According to r2SCAN+rVV10, N2O on clean Pd(111) (molecular adsorbate, areal density 0.95 nm⁻²) has a shortest bond length between an N atom of the adsorbate and an Pd atom of the surface of 2.16 angstrom, a largest change in d(N–N) from the free to the adsorbed molecule of 0.007 angstrom and a maximum change in N–O bond length upon adsorption of -0.003 angstrom.